Computed values

With HSE06, we obtain for interstitial H in amorphous In-Zn oxide (In:Zn = 5:1) (174-atom sample no. 5) (remark: a learned potential made the glass; the activation energy is too high, to judge by measurements) a long-range migration barrier from the deepest site (charge +1) of 1.42 eV.

Calculations on an O atom (of a hydroxyl; neighbours In at 2.23 Å (which has 6 O), In at 2.28 Å (6 O), In at 2.29 Å (6 O); H at 0.986 Å; 0.99 Å from the defect) at interstitial H (charge +1; as a hydroxyl; nearest metals In at 2.9 Å, In at 2.9 Å, In at 2.9 Å, In at 3.1 Å and In at 3.1 Å) in amorphous In2O3 with LAK on r²SCAN geometries (remark: such values missed their lab check; a learned potential made the glass) yield a quadrupole coupling C_Q of ¹⁷O of -5.51 MHz and a field-gradient asymmetry η of 0.25.

With r²SCAN, we obtain for the Mn_i–B_Si complex in diamond cubic silicon (charge +1, C3v symmetry, local vibrational mode: the only one) an isotope shift of the harmonic wavenumber (¹⁰B in place of ¹¹B at the defect's B) of 28.2 cm-1 and an isotope shift of the harmonic wavenumber (³⁰Si in place of ²⁸Si at a Si 2.10 Å from the defect's B) of -1.8 cm-1.

Calculations on an O atom (bonded to 1 Ga and 2 Zn at 1.77 to 1.97 Å) in a-InGaZnO (In:Ga:Zn = 2:1:3) (quenched structure 2, no defects) with r²SCAN (remark: such values missed their lab check; a learned potential made the glass) yield a quadrupole coupling C_Q of ¹⁷O of 4.68 MHz and a field-gradient asymmetry η of 0.58.